Simulation summary

p(2×2) asymmetric-dimer phase of bare Si(100), gain peak (mostly the N-C stretch of CH3 bonded to N; the lower in wavenumber of 2 such) in the infrared difference spectrum (after less before, reacting groups only, field normal to the surface, 20 cm-1 line width) of the step Hf(NEtMe)4 → Hf(NEtMe)3* + NEtMe*, in-plane cell area of 1.2 nm²; r2SCAN+rVV10 (remark: not checked against measurements; the product may have lower forms); per-cell gain in infrared absorption intensity, given as that of one equally tall line: 9.7 km/mol
α-cristobalite SiO2(101) surface with 4.9 single silanol groups per nm², gain peak (mostly the O-H stretch of weakly hydrogen-bonded OH bonded to Si) in the infrared difference spectrum (after less before, reacting groups only, field normal to the surface, 20 cm-1 line width) of the step O-SiMe3* + SiCl4 → O-SiCl3* + SiMe3Cl (earlier: SiMe3(NMe2) binds at O-H and loses NMe2 as HNMe2), in-plane cell area of 1.6 nm²; r2SCAN+rVV10 (remark: not checked against measurements; the product may have lower forms); per-cell gain in infrared absorption intensity, given as that of one equally tall line: 80 km/mol